ωB97M-V/SMD//B3LYP-D4 predicts that the first intermediate in the aqueous cleavage of the Si-As bond of SiH2(OH)-AsH2 (a cluster model of arsenic-doped silicon) by water (helped by NH3) (3 further explicit waters, etchant at 1 mol/L, associative path; at this point: adduct) has a Wiberg bond index of the Si–As bond to the leaving group of 0.55, a central Si atomic charge (IAO) of 1.17 e and an IAO charge on the leaving As of -0.45 e.